First-principles data

* amorphous SiO2 after drying, with 1.4 free OH/nm² and exposed, strained Si centers, intact adsorbed BF3, coverage 0.69 per nm²: r2SCAN on r2SCAN+rVV10 geometries (remark: one small patch, and a learned potential made the glass; the surface is metastable, as it has a lower form; at best metastable, as a reacted form is lower) shift of the vacuum level by the adsorbate (relative to the adsorbate-free surface) 0.84 eV